Compound, Functional, Remark, Thermochemical threshold energy at 0 K [eV]
gas-phase ion-pair formation e⁻ + PCl2(OEt) → PCl(OEt)⁺ + Cl⁻ + e⁻, B2GP-PLYP-D3(BJ)//ωB97X-D3(BJ), not checked against measurements, 7.30
gas-phase reaction e + H2NO → HNO + H⁺ + 2e, ωB97M-V//ωB97X-D3(BJ), not checked against measurements, 16.23
dissociative electron attachment to gas-phase ReOF yielding F⁻ and ReO, B2GP-PLYP-D3(BJ)//ωB97X-D3(BJ), not checked against measurements; a ground state's spin is unsure; lacks the spin-orbit correction, 2.55
gas-phase DI channel e⁻ + AlHCl2 → 2e⁻ + AlHCl⁺ + Cl, CCSD(T)//ωB97X-D3(BJ), not checked against measurements, 12.48